DFT results

When Sc-doped wurtzite GaN with Sc on 25% of cation sites (film orientation (0001), biaxial strain -2%, one Ga$_{36}$Sc$_{12}$N$_{48}$ SQS, switching path: uniform, via layered hexagonal) is calculated with r²SCAN+rVV10 (remark: not checked against measurements), the switching barrier is 508.1 meV per formula unit and the energy of the reversed state relative to the start, with the dopants left in place is 1.7 meV per formula unit.
When polar Pca2₁ ZrO$_2$ with cation-site fractions of 12.5% Sc and 12.5% Nb (unstressed, one Zr$_{24}$Sc$_4$Nb$_4$O$_{64}$ SQS, uniform polarization inversion, SA-type oxygen displacement across the cation planes, Pbcm structure on the path) is calculated with DFT (PBEsol) (remark: not checked against measurements), the switching barrier is 121.9 meV per formula unit, the energy of the reversed state relative to the start, with the dopants left in place is 1.0 meV per formula unit and the spontaneous polarization (half the charge switched along c) is 66.6 μC/cm².
When polar orthorhombic (Pca21) ZrO2 with Ce on 6.25% of the cation sites ((001) film at 0% biaxial strain, one quasi-random Zr30Ce2O64 cell, uniform polarization reversal through the tetragonal structure) is calculated with HSE06 on r²SCAN+rVV10 geometries (remark: not checked against measurements), the switching barrier is 33.6 meV per formula unit.
When cation–anion codoped Pca2₁ Hf$_{0.5}$Zr$_{0.5}$O$_2$ (Ga on 3.12% of cation sites, F on 1.56% of anion sites) (zero stress, single Zr$_{16}$Hf$_{15}$GaO$_{63}$F SQS, homogeneous polarization switching via the tetragonal phase) is calculated with r²SCAN+rVV10 (remark: not checked against measurements), the switching barrier is 52.2 meV per formula unit, the energy of the reversed state relative to the start, with the dopants left in place is 10.9 meV per formula unit and the spontaneous polarization (half the charge switched along c) is 50.4 μC/cm².
When polar Pca2₁ HfO$_2$ with cation-site fractions of 6.25% In and 6.25% Ta (unstressed, one Hf$_{28}$In$_2$Ta$_2$O$_{64}$ SQS, uniform polarization inversion, SA-type oxygen displacement across the cation planes, Pbcm structure on the path) is calculated with r²SCAN+rVV10 (remark: not checked against measurements), the switching barrier is 161.5 meV per formula unit, the energy of the reversed state relative to the start, with the dopants left in place is 0.7 meV per formula unit and the spontaneous polarization (half the charge switched along c) is 68.3 μC/cm².
When polar o-Hf$_{0.5}$Zr$_{0.5}$O$_2$ with 6.25% of the cations replaced by Sc and 1.56% of the O sites left vacant as compensation ((001) layer, +1% biaxial strain, one quasi-random Hf$_{15}$Zr$_{15}$Sc$_2$O$_{63}$ structure, lowest polarization-inversion path found with no constraint on the path, 32 formula units) is calculated with r²SCAN+rVV10 (remark: not checked against measurements; the path passes a structure below both polar states), the switching barrier is 27.8 meV per formula unit.
When wurtzite-type AlN ((0001) film biaxially strained by +3%, P reversal in 48 f.u., lowest path found, path unconstrained) is calculated with r2SCAN meta-GGA (remark: not checked against measurements), the switching barrier is 78.8 meV per formula unit.
When cation–anion codoped Pca2₁ ZrO$_2$ (Ga on 12.5% of cation sites, F on 6.25% of anion sites) (zero external stress, single Zr$_{28}$Ga$_4$O$_{60}$F$_4$ SQS cell, lowest-lying free (unconstrained) switching path found, 32-f.u. cell) is calculated with HSE06 on r²SCAN+rVV10 geometries (remark: not checked against measurements; its saddle is one of uniform reversal), the switching barrier is 38.1 meV per formula unit.